At the Stillinger-Weber (force field) level, Zn4HgS5 (space group R3m, rhombohedral) shows a V/N of 20.8 Å³ per atom.
According to PET-OMat-S (machine-learned potential), Tl2ClBr (space group R-3m, rhombohedral) has a G_VRH of 7.07 GPa, a Young's modulus E in the Hill approximation of 18.78 GPa, a C11 of 26.94 GPa, a C12 of 12.38 GPa, a C13 of 15.19 GPa and a C33 of 23.99 GPa.
According to LDA, Ge2SeTe (space group Cm) (-1% biaxial strain in the (010) plane) has a V/N of 23.3 Å³ per atom.
According to r2SCAN+D3(BJ), 2H-CuInO2 (space group P63/mmc) (+3.6% biaxial strain in the (0001) plane) has a strain-induced change in total energy of 20.95 meV/atom and a mean in-plane normal stress in the tension-positive convention of 6.555 GPa.